α-cristobalite SiO₂(101) slab bearing 4.9 single silanols (≡Si-OH) per square nanometer of surface, band of the Si-O stretch of OH bonded to Si and Ta (mixed with the Si-O stretch of OH bonded to Si; one mode per cell) at the reacting site before the step Ta-O-H* + HfCl4 → Ta-O-HfCl3* + HCl (earlier: TaCl5 binds at O-H and loses Cl as HCl, then H2O replaces the grafted group's Cl with OH, releasing HCl (four times)), 1.6 nm² supercell by r2SCAN+rVV10 (remark: such values missed their lab check in r2SCAN+rVV10) => ω_harm 891 cm⁻¹